r2SCAN+rVV10 predicts that TlCoO2(OH)2 (Pc) has a bulk modulus of 102 GPa.
r2SCAN gives Fe22GaB6 (Fm-3m) a site magnetic moment (max.) of 3.10 μB, a magnetisation μ0M of 2.09 T, a spin polarization ratio at the Fermi energy (absolute value) of 44 % and an E(lowest non-FM order) − E(FM) of 85 meV per magnetic atom.
r2SCAN predicts that Ti16O31 (Imm2) has a net magnetization of 0.0 μ_B/atom.
r2SCAN gives Mg2ScO2(BO3) (P2/m) a net magnetization of 0.0 μ_B/atom.
r2SCAN predicts that AgAl2AsS2 (Cmc21) has a bulk modulus of 69 GPa.
r2SCAN+rVV10 gives V2SiS4 (Pnma) a mass density of 3.36 g/cc, a formation energy ΔEcp relative to the most competing phases of -10 meV atom⁻¹ and a cohesive energy of the solid of 4.96 eV per atom.
HSE06 gives Ga23Si2As12P11 (P3m1) (anion: P) a hydrolysis reaction energy ΔE for PH3 generation of -1.03 eV per H₂O.
r2SCAN gives RbCa2Th2Ti4VO16 (P-1) a bulk modulus of 114 GPa.
HSE06, with the vacuum from r2SCAN gives the (101) surface of SmPS4 (I41/acd) (remark: 4f levels left out) a HSE06 ionization potential of the most stable surface of 6.60 eV.
the study of a defect (r2SCAN, against HSE06's band edges) gives interstitial H in Ba5Nb2O9(O2) (C2/c) a ΔHf of the defect at EF = E_VBM + Eg/2 in its most favorable growth limit of 0.40 eV.
r2SCAN predicts that Ni3ZnAlSi5 (P3m1) has a formation energy per atom of -0.2 eV per atom.
r2SCAN predicts that the (101) surface of LiCa6LaTi8O24 (Pm) has a surface energy of 1.2 J/m².
r2SCAN predicts that LiCaP (Pnma) has a mass density of 2.27 g/cc, a formation energy ΔEcp relative to the most competing phases of -80 meV atom⁻¹ and a cohesive energy of the solid of 3.55 eV per atom.
r2SCAN predicts that Nd2Rh2Al (C2/c) has a bulk modulus of 98 GPa.
r2SCAN gives Ag2In6Ga2As7Te3 (C2) a net magnetization of 0.0 μ_B/atom.
r2SCAN predicts that NaCaP (F-43m) has a mass density of 2.02 g/cc, a formation energy ΔEcp relative to the most competing phases of -46 meV atom⁻¹ and a cohesive energy of the solid of 3.18 eV per atom.
r2SCAN gives In2Zr6P3Se6 (P63/m) a mass density of 5.56 g/cc, a formation energy ΔEcp relative to the most competing phases of 4 meV atom⁻¹, a cohesive energy of the solid of 5.17 eV per atom and a DOS at EF of 0.32 per eV per atom.
r2SCAN+rVV10 gives the (100) surface of CsAl3Sb2Te2 (I-4m2) an ionization potential (semilocal DFT) of 4.57 eV and a semilocal electron affinity χ = E_vac − EC of 3.11 eV.
r2SCAN predicts that Nd3Si6N11 (P4bm) (remark: without LO-TO splitting) has a highest-frequency Γ mode without LO–TO splitting of 1169 cm⁻¹.
r2SCAN predicts that CsMg4P3 (P4/mmm) has a modulus of elasticity of 54 GPa.
r2SCAN gives a neutral Nb vacancy in A15 Nb3Ge (Pm-3n) a change in total cell magnetization due to one vacancy of 0.00 μB.
r2SCAN predicts that the (401) surface of V2Ga5 (P4/mbm) has a WF of 4.6 eV.
r2SCANh predicts that Sr23AgW7ReO48 (P-1) has a formation energy per atom of -2.9 eV per atom.
r2SCAN predicts that RbCuS4 (C2/c) has a mean atomic volume of 25 Å^3/atom.
r2SCAN+rVV10 predicts that Ti(IO3)4 (P-1) has a mass density of 5.03 g/cc, a formation energy ΔEcp relative to the most competing phases of -12 meV atom⁻¹ and a cohesive energy of the solid of 3.49 eV per atom. As measured, Ti(IO3)4 (phase not stated) has a density of 4.08 g/cm³ (305 K, pycnometry).
r2SCAN predicts that the (10-13) surface of Ba2AlNbO6 (P63/mmc) has a surface energy of 1.3 J/m².
r2SCAN gives Ho3Pt2 (C2/m) a formation energy per atom of -1.2 eV per atom.
r2SCAN+rVV10 gives K2Hf3Pd9As3P4 (P-6) a net magnetization of 0.0 μ_B/atom.
HSE06 predicts that HfTiFe2 (Fm-3m) has a theoretical bandgap energy of 0.0 eV.
HSE06 predicts that Sn13O24(SO4)2 (Cmmm) has a theoretical bandgap energy of 2.9 eV.
r2SCAN gives LiHfPd (P4/nmm) a mean atomic volume of 17 Å^3/atom.
r2SCAN gives the (114) surface of Ta3W (Immm) a WF of 4.2 eV.